First-principles data

We ran r²SCAN on Co3PdTe8 [C2/m] (-1.6% uniaxial strain along [010]) and found that its longest distance from Co to its first shell of neighbours is 2.573 Å and its mean transverse strain is 0.604 %.

When Au₃Co₃Sn₂ [Pm, no. 6] (uniaxial strain ∥ [010]: -1%) is calculated with GGA-PBEsol, the longest distance from Co to its first shell of neighbours is 3.436 Å and the mean transverse strain is 0.536 %.

We ran r2SCAN+D3(BJ) on CoTaTe₂ [P2₁/c, no. 14] (at p = 1.5 GPa) and found that its longest distance from Co to its first shell of neighbours is 2.890 Å and its change in volume is -3.460 %.

When Co2Cu3NiAl6 [Pm] (+1.5% uniaxial strain along [001]) is calculated with r²SCAN, the longest distance from Co to its first shell of neighbours is 2.509 Å and the mean transverse strain is -0.353 %.

We ran r²SCAN on CoCsS₂ [Immm, no. 71] (ε_biax = -0.75% in the (100) plane) and found that its longest distance from Co to its first shell of neighbours is 2.219 Å and its strain normal to the (100) plane is 0.404 %.

We ran r²SCAN on HfCoSi [Pnma] and found that its longest distance from Co to its first shell of neighbours is 2.448 Å.

When CoNi₂PtSi₄ [Pm, no. 6] (uniaxial strain ∥ [100]: -1%) is calculated with r²SCAN, the longest distance from Co to its first shell of neighbours is 2.792 Å and the mean transverse strain is 0.316 %.

When CoFe₄Mn₂Ni₅ [Pmm2, no. 25] is calculated with GGA-PBEsol, the longest distance from Co to its first shell of neighbours is 2.482 Å.